First-principles data

When the (010) surface of Pd3Au4 (space group Immm) (9.8 Å film) is calculated with optB88-vdW, the electron work function is 5.54 eV.

We ran PBEsol on the (1 1 0) facet of monoclinic gadolinium niobate (d_slab = 9.6 Å) and found that its ionization potential (IP) is 5.25 eV.

When a neutral niobium monovacancy in Nb₂CuZn₃ (space group P6₃/mmc) (36 atoms per supercell, pure elements as reference) is calculated with BEEF-vdW (remark: doubtful: it includes the strain energy of another functional's geometry), the formation energy E_f is 2.12 eV.

We ran AM05 on a neutral arsenic interstitial in In₄AlAs₄Sb (space group I-4m2) (30-atom supercell) and found that its calculated HOMO-LUMO gap is 0.000 eV.

We ran EV93 on the (10-10) facet of MgCd₃Zn₂S₆ (space group P31m) (d_slab = 17.9 Å) and found that its electron affinity χ is 3.27 eV.

We ran HSE06 on huanzalaite (magnesium tungstate) and found that its calculated largest spacing between adjacent energy levels near the Fermi level is 4.955 eV and its calculated HOMO-LUMO gap is 4.955 eV. As measured, it has a band gap of 4.06 eV (wolframite, direct, optical absorption).

When La substituting for Sr in CsSrCO3F (space group Amm2) (1 in 4) is calculated with WC (remark: doubtful: it includes the strain energy of another functional's geometry), the energy of substitution is 2.10 eV.

We ran PBEsol on Ru₄Ag₂CuNi₅ (space group Cm) and found that its average DOS within approximately ±0.4 eV of the Fermi level is 1.449 states/eV per atom, its spin polarization near E_F is -3.48 %, its highest spin moment of any atom is 0.510 μB and its ΔH_mix relative to Ru₂AgCu₃ (Amm2) and Ru₂AgNi₃ (Amm2) is 6.364 meV per atom.

When the (1 1 0) facet of AgAsO₃ (space group C2/m) (d_slab = 12.2 Å) is calculated with r2SCAN, the electron affinity χ is 5.31 eV.

We ran HSE06 on the (10-10) facet of HfAu₂Al (space group P6₃/mmc) (d_slab = 3.8 Å) (remark: doubtful: it includes the strain energy of another functional's geometry) and found that its surface formation energy is 1.81 J/m2.

We ran vdW-DF3-opt2 on a neutral aluminum-on-lanthanum antisite defect in LaTiAlGe₂ (space group I-4m2) (25 atoms per supercell, pure elements as reference) (remark: doubtful: it includes the strain energy of another functional's geometry) and found that its formation energy E_f is 3.52 eV.

We ran r2SCAN on a neutral iodine monovacancy in Rb₂ThCl₂I₄ (space group C2/m) (36-atom supercell) and found that its mean outward displacement of first-shell atoms from the defect site is 0.137 Å and its maximum host-atom displacement is 0.778 Å.

When a neutral Ga-on-In antisite (site 2 of 2) in In3Ga3Al2P8 (space group P-4) (32-atom cell) is calculated with DD-RSH-CAM, the calculated largest spacing between adjacent energy levels near the Fermi level is 2.378 eV and the calculated HOMO-LUMO gap is 2.378 eV.

When a cadmium atom occupying an indium lattice site (site 1 of 2) in In₂Ga₃Al₃P₈ (space group Pm) (1 of 4 replaced) is calculated with PBEsol, the energy of substitution is 0.95 eV.

When the (1 1 0) facet of RuCoGa₂ (space group Fm-3m) (d_slab = 10.3 Å) is calculated with LDA, the electron work function is 5.10 eV.

We ran r2SCAN+D3(BJ) on a tin atom occupying a scandium lattice site in ScSCl (space group Pmmn) (1 of 8 replaced) and found that its energy of substitution is 5.26 eV.